Calculated properties

Pu(BF4)3 (P6_3/m, #176) by r²SCAN+U -> formation energy per atom -3.36 eV per atom
Hf-Nb-Rh compound Hf2Nb2Rh (I4/mmm, #139) by DFT-r2SCAN -> formation energy per atom -0.40 eV per atom
HfAs2 (P4/nmm) by DFT-r2SCAN -> formation energy per atom -0.82 eV per atom
potassium strontium bismuth oxide KSr3BiO6 (R-3c, #167) by DFT-r2SCAN -> formation energy per atom -2.27 eV per atom
nickel zinc antimonide Ni5Zn2Sb (I4/mmm, #139) by DFT-r2SCAN -> formation energy per atom -0.16 eV per atom
Sr-Ag-Al compound SrAg2Al2 (I4/mmm, #139) by DFT-r2SCAN -> formation energy per atom -0.25 eV per atom
lanthanum tungsten nitride LaWN3 (P4/mbm, #127) by DFT-r2SCAN -> formation energy per atom -1.16 eV per atom
Mn-Rh-Ir compound MnRhIr2 (I4/mmm, #139) by DFT-r2SCAN -> formation energy per atom -0.23 eV per atom
V-Co-Ir compound V2Co3Ir3 (Pmmm, #47) by DFT-r2SCAN -> formation energy per atom -0.28 eV per atom
Nb-V-Ga compound NbVGa (Imma, #74) by DFT-r2SCAN -> formation energy per atom -0.30 eV per atom
copper manganese iridium oxide CuMnIrO6 (C2/c, #15) by r²SCAN+U -> formation energy per atom -1.10 eV per atom
manganese vanadium selenide Mn3V3Se8 (R-3m, #166) by DFT-r2SCAN -> formation energy per atom -0.91 eV per atom
Ni-Au compound NiAu7 (Fm-3m, #225) by DFT-r2SCAN -> formation energy per atom 0.07 eV per atom
potassium silver aluminum fluoride K2AgAl3F12 (R-3m, #166) by DFT-r2SCAN -> formation energy per atom -3.42 eV per atom
Fe-Co-Al compound Fe5Co6Al (Immm, #71) by DFT-r2SCAN -> formation energy per atom -0.28 eV per atom
Hf-Pd-Au compound HfPd3Au2 (Cmmm, #65) by DFT-r2SCAN -> formation energy per atom -0.60 eV per atom
C20H8CoN6S8 (P-1) by r²SCAN+rVV10 -> formation energy per atom 0.22 eV per atom
Au-Zn-Ga compound Au6Zn3Ga (P2_1/m, #11) by DFT-r2SCAN -> formation energy per atom -0.15 eV per atom
La-Ag-Ga compound LaAgGa (Pmma, #51) by DFT-r2SCAN -> formation energy per atom -0.52 eV per atom
C9H17NO3 (P2_1, #4) by r²SCAN+rVV10 -> formation energy per atom -0.38 eV per atom
strontium scandium platinum germanide Sr2ScPt3Ge4 (P-4m2, #115) by DFT-r2SCAN -> formation energy per atom -0.86 eV per atom
Ti2Ga5 (P4/mbm) by DFT-r2SCAN -> formation energy per atom -0.41 eV per atom
rubidium sodium zirconium telluride RbNaZrTe3 (C2/c, #15) by r²SCAN+rVV10 -> formation energy per atom -1.13 eV per atom
Ba-Ca-Ag compound Ba3Ca2Ag4 (C2/m, #12) by DFT-r2SCAN -> formation energy per atom -0.20 eV per atom